compound	space group	case	functional	result
Sc₂HfIr₉	P4/mmm	neutral Hf-on-Ir antisite defect (site 2 of 4), 24-atom cell	DFT-HSE06	near-Fermi-level density of states (DOS, window half-width ≈ 0.4 eV) 0.591 states/eV per atom
W2V2S7Se	P1	Cr substituting for V (site 1 of 2), 1 in 4	DFT (LDA)	near-Fermi-level density of states (DOS, window half-width ≈ 0.4 eV) 0.405 states/eV per atom; DOS spin polarization near EF -11.73 %; total magnetization of the cell 0.681 μB; highest spin moment of any atom 0.812 μB
Ba₂MgAu₃Zn₄	P4̄m2	-	optB88-vdW	near-Fermi-level density of states (DOS, window half-width ≈ 0.4 eV) 0.494 states/eV per atom
SnSi₃CGe₃	Pm	Bi dopant on a Ge site (site 3 of 6), 1 in 12	r2SCAN+SOC	near-Fermi-level density of states (DOS, window half-width ≈ 0.4 eV) 0.094 states/eV per atom
Fe₂Co	I4/mmm	-	DFT-r2SCAN	near-Fermi-level density of states (DOS, window half-width ≈ 0.4 eV) 0.373 states/eV per atom; DOS spin polarization near EF -31.12 %; highest spin moment of any atom 2.950 μB
Ti₆O	C2/m	Pb dopant on a Ti site, 1 in 24	DFT-PBEsol	near-Fermi-level density of states (DOS, window half-width ≈ 0.4 eV) 0.953 states/eV per atom
ordered Ti₂Ge₀.₅Si₀.₅	P4/mcc	neutral Ge vacancy, 24-atom cell	MS2	near-Fermi-level density of states (DOS, window half-width ≈ 0.4 eV) 0.744 states/eV per atom
BaCaZn	P21/m	-	MS-PBEl	near-Fermi-level density of states (DOS, window half-width ≈ 0.4 eV) 0.941 states/eV per atom
La2PtCu3Al4	C222	Pb substituting for Al (site 2 of 3), 1 in 12	DFT-HSE06	near-Fermi-level density of states (DOS, window half-width ≈ 0.4 eV) 0.507 states/eV per atom
D022 WNi₃	-	-	DFT-r2SCAN	near-Fermi-level density of states (DOS, window half-width ≈ 0.4 eV) 0.644 states/eV per atom
Cu₂SnTe₃	Cc	-	DFT (LDA)	near-Fermi-level density of states (DOS, window half-width ≈ 0.4 eV) 0.246 states/eV per atom
Ba2AuN2	P-1	-	HSE12s	near-Fermi-level density of states (DOS, window half-width ≈ 0.4 eV) 0.375 states/eV per atom